Within HSE, the (110) surface of Hf4NiGe4 (C2/m) (6.9 Å film) is found to have a N(E) within ~0.2 eV of E_F of 0.529 states/eV per atom.

Within HSE, a (110) slab of Sc2NbZn (P4/mmm) (film thickness 8.7 Å) is found to have a N(E) within ~0.2 eV of E_F of 0.762 states/eV per atom.

A (001) film of IrBiO4 (about 7 Å thick (on the ordered crystal's own axes)) was studied in HSE, where its N(E) within ~0.2 eV of E_F equals 0.294 states/eV per atom.

Sc5Ru4Au (P4/mmm) was studied in GGA-PBEsol, where its N(E) within ~0.2 eV of E_F equals 0.575 states/eV per atom, its G_VRH equals 60.61 GPa, its modulus of elasticity (Hill average) equals 159.7 GPa, its single-crystal elastic constant C11 equals 260.1 GPa, its single-crystal elastic constant C12 equals 87.43 GPa and its single-crystal elastic constant C13 equals 96.89 GPa.

Within r²SCAN, a (110) slab of BaSr3Zn2 (C2/m) (film thickness 12.8 Å) is found to have a N(E) within ~0.2 eV of E_F of 1.168 states/eV per atom.

TbAu2Si2 (I4/mmm) was studied in HSE, where its N(E) within ~0.2 eV of E_F equals 0.922 states/eV per atom, its near-E_F spin polarization equals -76.54 % and its largest local spin magnetic moment μ_spin equals 5.827 μ_B. When TbAu2Si2 (I4/mmm) is measured, the ordered moment is 8.7 μB (for Tb).

Within BEEF-vdW, a sheet of Sb3Se4 (C2/m) (2L) is found to have a N(E) within ~0.2 eV of E_F of 0.234 states/eV per atom.

Within LDA, a (100) slab of LaGa3Al (I4mm) (film thickness 11.2 Å) is found to have a N(E) within ~0.2 eV of E_F of 0.341 states/eV per atom.